[HSE06 on r²SCAN geometries] InGaZnO₄ quenched into the amorphous state at 270 K ps⁻¹, H atom (neighbours Ga at 1.68 Å (which has 4 O), Zn at 1.79 Å (4 O); nearest O at 2.38 and 2.46 Å) at an O vacancy with one H 2.3 Å away (charge -1; as H on metal; the missing O was bonded to 2 In and 2 Zn; the metals nearest to the vacant site are Zn at 1.6 Å, In at 1.8 Å, Zn at 1.9 Å, In at 2.3 Å and Ga at 3.4 Å) (remark: such values missed their lab check, which had only other elements; a learned potential made the glass; it may ionize in a larger cell; metals trap two of the electrons, and in HSE06 such forms are almost never as stable as charge +1): electric quadrupole coupling constant C_Q of the ²H nucleus = 0.072 MHz, asymmetry parameter of the nuclear quadrupole interaction = 0.10